The recoil ejection of Ge from the surface of bare Si0.5Ge0.5(100), with buckled dimers (p(2×2)) (kick along the outward normal to the Ge atom, which has 1 Ge-Ge and 2 Ge-Si bonds to the surface and lies 0.01 Å below the highest atom, 1.22 nm² cell at 0 K, one trajectory after a recoil of 7.778 eV) was studied in r2SCAN molecular dynamics, where its height of the Ge atom above its initial position at 13.09 fs equals 0.58 Å, its height of the Ge atom above its initial position at 24.03 fs equals 1.03 Å, its height of the Ge atom above its initial position at 39.16 fs equals 1.56 Å, its height of the Ge atom above its initial position at 57.35 fs equals 2.09 Å, its height of the Ge atom above its initial position at 74.98 fs equals 2.52 Å and its height of the Ge atom above its initial position at 98.53 fs equals 3.01 Å.
A surface Al atom (bonded to 6 Ni and 4 Al, and to Br of the adsorbate; level with the adsorbate-free surface's top heavy atom) beside adsorbed atomic Br on clean NiAl(110) surface (surface coverage 1.08 nm⁻²) was studied in RPBE ΔSCF on r2SCAN+rVV10 geometries (remark: its lab check passed, but had no case like this; its calibration, in a metal, may not carry over), where its binding energy Eb of the aluminum 2p3/2 level with respect to the Fermi energy after calibration to one experimental line equals 72.84 eV.